First-principles data

* B2Fe6Ge in Immm, aluminum dopant on a boron site (Al(B)) (next to 1 B and 8 Fe), substitution level 1/8: DFT (r2SCAN) mean density of states in a window of roughly ±0.4 eV centred on EF 0.606 states/eV per atom, spin polarization P close to the Fermi level -37.89 %, total spin magnetic moment of the cell 53.03 Bohr magnetons, maximum atom-resolved spin moment 2.612 Bohr magnetons
* Pd5SnTe2, 2D sheet: SOGGA mean density of states in a window of roughly ±0.4 eV centred on EF 0.459 states/eV per atom
* Cu2GeSe3 (copper germanium selenide) in Cm, cobalt dopant on a germanium site (Co(Ge)), substitution level 1/5: DFT (r2SCAN) mean density of states in a window of roughly ±0.4 eV centred on EF 0.279 states/eV per atom, spin polarization P close to the Fermi level 15.89 %, total spin magnetic moment of the cell 2.036 Bohr magnetons, maximum atom-resolved spin moment 2.012 Bohr magnetons
* Co2FeSb2Sc in Pmn21: TASK mean density of states in a window of roughly ±0.4 eV centred on EF 0.457 states/eV per atom, spin polarization P close to the Fermi level 39.78 %, maximum atom-resolved spin moment 3.270 Bohr magnetons
* Au2Pd9Zn in P4/mmm: DFT (LDA) mean density of states in a window of roughly ±0.4 eV centred on EF 1.085 states/eV per atom
* AgCaLaMg in P4mm: SOGGA11 mean density of states in a window of roughly ±0.4 eV centred on EF 0.852 states/eV per atom
* AlCu3Ti2 in P63/mmc, tin dopant on an aluminum site (Sn(Al)), substitution level 1/6: hybrid DFT (HSE06) mean density of states in a window of roughly ±0.4 eV centred on EF 0.391 states/eV per atom, spin polarization P close to the Fermi level -3.22 %, total spin magnetic moment of the cell 20.92 Bohr magnetons, maximum atom-resolved spin moment 1.394 Bohr magnetons
* Nb6PdW in I4/mmm, titanium dopant on a niobium site (Ti(Nb)) (next to 12 Nb, 1 Pd and 1 W), substitution level 1/24: hybrid DFT (HSE06) mean density of states in a window of roughly ±0.4 eV centred on EF 0.633 states/eV per atom
* Ge3Sc5 in P63/mcm, tungsten dopant on a scandium site (W(Sc)) (8-fold site), substitution level 1/20: SOGGA11 mean density of states in a window of roughly ±0.4 eV centred on EF 0.683 states/eV per atom
* Ir2La6RhRu in R3, yttrium dopant on a lanthanum site (Y(La)) (site 2 of 2), substitution level 1/18: DFT (r2SCAN) mean density of states in a window of roughly ±0.4 eV centred on EF 0.537 states/eV per atom
* Ba2GaBi5 in I4mm, Pb substituting for Bi (12-fold site), 1 in 20: TM (remark: doubtful) mean density of states in a window of roughly ±0.4 eV centred on EF 0.487 states/eV per atom
* ordered Hf0.2Zr0.8C in C2/m, neutral carbon monovacancy (V(C)) (site 1 of 3), 30 atoms/cell: BEEF-vdW mean density of states in a window of roughly ±0.4 eV centred on EF 0.174 states/eV per atom
* As4AuLa2Pd3 in P-4m2, neutral antisite gold on the palladium sublattice (Au(Pd)) (4-fold site), 30 atoms/cell: DFT-PBEsol mean density of states in a window of roughly ±0.4 eV centred on EF 0.360 states/eV per atom
* NiAs-type AlP in P63/mmc, C substituting for P, 1 in 18: hybrid DFT (HSE06) mean density of states in a window of roughly ±0.4 eV centred on EF 0.181 states/eV per atom
* L10 AuCu, erbium dopant on a gold site (Er(Au)), substitution level 1/16: DFT-PBEsol mean density of states in a window of roughly ±0.4 eV centred on EF 0.482 states/eV per atom, spin polarization P close to the Fermi level -35.47 %, total spin magnetic moment of the cell 2.612 Bohr magnetons, maximum atom-resolved spin moment 2.576 Bohr magnetons
* CoGe3Ni2PdZr2 in Amm2: DFT (r2SCAN) mean density of states in a window of roughly ±0.4 eV centred on EF 0.621 states/eV per atom
* GaHf4N2Zn in P-6m2: HSE12s mean density of states in a window of roughly ±0.4 eV centred on EF 0.252 states/eV per atom
* Sc2Pd5Au5 in C2/m, Cd substituting for Au (next to 4 Au, 6 Pd and 2 Sc), 1 in 15: hybrid DFT (HSE06) mean density of states in a window of roughly ±0.4 eV centred on EF 0.251 states/eV per atom
* Pd2SbSn4 in R-3m: DFT (LDA) mean density of states in a window of roughly ±0.4 eV centred on EF 0.455 states/eV per atom
* K2NbO6Sn in Fm-3m, lead dopant on a tin site (Pb(Sn)), substitution level 1/4: DFT (r2SCAN) mean density of states in a window of roughly ±0.4 eV centred on EF 0.516 states/eV per atom
* ordered Zr0.6Ti0.4N in C2/m, hafnium dopant on a zirconium site (Hf(Zr)) (site 1 of 2), substitution level 1/15: r2SCAN+SOC mean density of states in a window of roughly ±0.4 eV centred on EF 0.372 states/eV per atom
* BaS3Y2 in P-3m1, tantalum dopant on an yttrium site (Ta(Y)), substitution level 1/8: HISS mean density of states in a window of roughly ±0.4 eV centred on EF 0.306 states/eV per atom
* InNTi2 MAX phase, beryllium dopant on an indium site (Be(In)), substitution level 1/8: MS1 mean density of states in a window of roughly ±0.4 eV centred on EF 0.467 states/eV per atom
* blue gold (AuIn2), silver dopant on an indium site (Ag(In)), 12.5% Ag doping: r2SCAN+D3(BJ) mean density of states in a window of roughly ±0.4 eV centred on EF 0.357 states/eV per atom